Crystal & System & Method & Remark & Result \\
\hline
B(OH)$_{2}$–NHSiH$_{3}$ + H2O (aqueous B–N cleavage, SiBN cluster model) & 3 additional explicit water molecules, pure water, associative pathway, not the lowest one found & DLPNO-CCSD(T)/CBS//B3LYP-D4 plus ωB97M-V/SMD solvation & this method missed its lab check & largest free energy barrier at 25 °C measured from the reactants or any preceding minimum 97.4 kJ mol⁻¹ \\
the aqueous oxidation of the Si-C bond of SiF3-CH3 (a cluster model of a low-k organosilicate) by H2O2 & 3 further explicit waters, etchant at 1 mol/L, multistep oxidation & ωB97M-V/C-PCM//B3LYP-D4 & this method missed its lab check; probably too high, as this functional overestimates saddles with a long O-O bond & largest free energy barrier at 25 °C measured from the reactants or any preceding minimum 142.0 kJ mol⁻¹; log10 of the per-bond transition state theory rate in s⁻¹ at 25 °C in 1 M etchant -12.1 \\